We ran PBEsol on ZrSiN2F2 (No. 43) (remark: without LO-TO splitting) and found that its highest Γ-point phonon frequency is 1035 1/cm.
When a freestanding sheet of Pt3S3TeSe2 is calculated with PBEsol, the computed energy gap is 1.3 eV.
When the (100) surface of PbSnS2 (C2/m) (20.6 Å film) is calculated with PBEsol, the conduction band minimum below the vacuum level is 3.8 eV.
We ran PBE+D4 on a (100) film of Al3N2As (about 10 Å thick (on the ordered crystal's own axes), with Sb for the outermost As) and found that its ionization energy is 5.2 eV.
When a freestanding sheet of BiSbSeTe2 (No. 160) (3-layer-thick film) is calculated with HSE06@PBE, the computed lowest direct band-gap energy E_dir is 0.507 eV.
We ran PBE on Zr2AlN (P63/mmc) and found that its D(E) averaged from about 0.4 eV below to about 0.4 eV above E_F is 0.382 states/eV per atom.
We ran r2SCAN on GeHfO4(10-10) surface (No. 186) (5.2 Å thick film) and found that its conduction band minimum below the vacuum level is 4.3 eV.
We ran PBE0@PBE on a freestanding sheet of ZrSn2S6 and found that its ionization energy is 7.6 eV.